Calculated properties

[HSE06 on r2SCAN geometries] gallium zinc oxide (amorphous, 2 Ga per 1 Zn), O atom (bonded to 2 Ga and 1 Zn; 2.75 Å from the defect) (the lower in coupling of 2 such) at an O vacancy (charge 0; the missing O was bonded to 3 Ga; nearest metals Ga at 1.4 Å, Ga at 1.6 Å, Ga at 2.0 Å, Zn at 3.4 Å and Ga at 3.5 Å) (remark: such values missed their lab check; a learned potential made the glass): ¹⁷O C_Q = 4.99 MHz
[HSE06 on r2SCAN geometries] indium gallium oxide (amorphous, 1 In per 5 Ga), O atom (bonded to 3 Ga; to 1 In and 3 Ga without the defect; 2.81 Å from the defect) at an O vacancy (charge +2; the missing O was bonded to 3 Ga; nearest metals Ga at 2.1 Å, Ga at 2.5 Å, Ga at 2.8 Å, Ga at 3.1 Å and Ga at 3.2 Å) (remark: such values missed their lab check; a learned potential made the glass): ¹⁷O C_Q = 2.67 MHz
[ωB97M-V/SMD//B3LYP-D4] aqueous Sn-O scission with HF as the etching species (Sn(OH)-OSnOH cluster for SnO), 3 further explicit waters, etchant at 1 mol/L, a path on which the metal first binds the new group (remark: this method missed its lab check; rough, as its top isn't a saddle; the metal has fewer neighbors than in many solids, so may react far more easily than its film; the metal may hold too few waters; ωB97M-V's barriers on metals are below measured ones; forms with a further bridge, which can be much lower, were left out): ΔG‡(25 °C, largest rise from reactants or any earlier minimum) = 32.4 kJ/mol, log10 of the reaction rate per bond in 1/s from the Eyring equation at 25 °C with 1 M etchant = 7.1
[RPBE] P substituting for Mo at the coincidence interface of tetragonal MoSi2(110) with TiN(001), one solute atom per 1.06 nm², matched at 6:12 surface cells, rotated by 1.7°, TiN strained by 2.7% and -3.8% (remark: the same calculation in r2SCAN missed its lab check; an idealized interface, with no sites tried inside the TiN): Rice-Wang change in work of separation per solute atom, solute on the TiN fracture surface (negative if embrittling) = -0.17 eV